Simulation summary

SnCdO<sub>2</sub> (space group P4mm), at the lattice parameters of SnMgO<sub>2</sub> by PBEsol -> conduction-band effective mass 0.33 m0
Ni<sub>3</sub>ZnSi (space group Pm-3m) by SevenNet-0 (machine-learned potential) -> E<sub>f</sub> 0.34 eV/atom
CdZn<sub>3</sub>Te<sub>4</sub> (space group P3m1) by PBE -> polycrystalline shear modulus in the Voigt-Reuss-Hill approximation 18.80 GPa, Young's modulus E in the Hill approximation 48.87 GPa, C11 66.30 GPa, C12 29.54 GPa, C13 23.28 GPa
HfZrO<sub>4</sub> (space group P-4m2) by B3LYP -> computed bandgap 6.20 eV